Computed values

We ran DFT (PBEsol) on ScAlF₆ (#225) and found that its calculated band gap is 6.68 eV.